First-principles data

- Sc₄GaAl₃N₈ (#6), +2% uniaxial strain along [100]: PBEsol longest distance from Al to its first shell of neighbours 2.214 Å, mean transverse strain -0.406 %
- Ga₃Al₃AsP₅ (#1), at 1.5 GPa: PBE longest distance from Al to its first shell of neighbours 2.443 Å, change in volume -1.853 %
- AlIn₃Sb₂Bi₂ (#42): PBE longest distance from Al to its first shell of neighbours 2.951 Å
- Ga₃AlP₃As (#8), +1.5% biaxial strain in the (010) plane: PBEsol longest distance from Al to its first shell of neighbours 2.474 Å, strain normal to the (010) plane -0.793 %
- CuAl4 (Ccce), at 5 GPa: PBEsol longest distance from Al to its first shell of neighbours 2.995 Å, change in volume -5.314 %
- In₂ScAlO₆ (#8), -2% uniaxial strain along [100]: PBE longest distance from Al to its first shell of neighbours 2.273 Å, mean transverse strain 0.875 %
- AlVAs₂I₂ (#38), -3% uniaxial strain along [100]: PBE+D3(BJ) longest distance from Al to its first shell of neighbours 2.550 Å, mean transverse strain 0.083 %
- theta-alumina, +0.5% biaxial strain in the (001) plane: PBE longest distance from Al to its first shell of neighbours 2.027 Å, strain normal to the (001) plane -0.238 %
- In₂AlAs₂Sb (#44), +1.2% uniaxial strain along [001]: r²SCAN longest distance from Al to its first shell of neighbours 2.658 Å, mean transverse strain -0.399 %
- LaCu₂AlO₄ (#12), at 2.5 GPa: PBEsol longest distance from Al to its first shell of neighbours 2.037 Å, change in volume -2.070 %
- InAl₃P₂As₂ (#25): PBEsol longest distance from Al to its first shell of neighbours 2.457 Å
- In2GaAlSbAs3 (Cm), -3% uniaxial strain along [100]: PBEsol longest distance from Al to its first shell of neighbours 2.542 Å, mean transverse strain 0.808 %
- mullite-type Bi₂Al₄O₉, +1% biaxial strain in the (001) plane: PBEsol longest distance from Al to its first shell of neighbours 1.960 Å, strain normal to the (001) plane -0.491 %
- YInGa₂Al₂P₆ (#8), -1.6% biaxial strain in the (010) plane: PBEsol longest distance from Al to its first shell of neighbours 2.441 Å, strain normal to the (010) plane 1.300 %
- Ga₃AlN₄ (#8), +2% biaxial strain in the (001) plane: PBE longest distance from Al to its first shell of neighbours 1.944 Å, strain normal to the (001) plane -1.395 %
- Al₄P₃As (#38): PBE longest distance from Al to its first shell of neighbours 2.454 Å
- AlB₅N₆ (#38): rev-vdW-DF2 longest distance from Al to its first shell of neighbours 1.725 Å
- InGaAl₂O₆ (#8), +1.5% uniaxial strain along [001]: LDA longest distance from Al to its first shell of neighbours 2.110 Å, mean transverse strain -0.834 %
- AgCu₂Al₃O₆ (#12), -1% biaxial strain in the (001) plane: PBEsol longest distance from Al to its first shell of neighbours 1.956 Å, strain normal to the (001) plane 1.121 %
- Ta₃Al₅ (#47), -1% biaxial strain in the (001) plane: PBE longest distance from Al to its first shell of neighbours 3.020 Å, strain normal to the (001) plane 0.900 %
- low-temperature Mn₄Al₁₁, +3.6% biaxial strain in the (100) plane: PBE longest distance from Al to its first shell of neighbours 3.047 Å, strain normal to the (100) plane -1.669 %
- Co2NiAgAl4 (Pmmm), -1.5% uniaxial strain along [100]: PBEsol longest distance from Al to its first shell of neighbours 3.036 Å, mean transverse strain 0.618 %
- GaAlO3 (Cm), +1.5% biaxial strain in the (001) plane: PBEsol longest distance from Al to its first shell of neighbours 2.026 Å, strain normal to the (001) plane -0.837 %
- Ga₄AlP₅ (#44), -1.5% biaxial strain in the (010) plane: PBE longest distance from Al to its first shell of neighbours 2.373 Å, strain normal to the (010) plane 0.843 %